Computed values

NiCo2Fe in P-6m2 by revPBE (remark: doubtful: it includes the strain energy of another functional's geometry) → ΔE_f 0.1 eV/atom
MoNb in Cmmm by TPSS → density of states within about 0.2 eV of the Fermi energy 0.637 states/eV per atom, mean Fermi velocity ⟨v_F⟩ 7.491 10⁵ m/s
ZnN2H4Se in P21 by PBEsol → ε(0) 6
SnCa2PI3 in P4/mmm by PBEsol → ΔE_f -1.1 eV/atom